1. La$_{4}$YGa$_{5}$ intermetallic (space group #123): DFT-r2SCAN principal EFG component V$_{zz}$ at the Y site 2.99 ×10²¹ V/m², Y quadrupolar asymmetry parameter η$_{Q}$ 0.00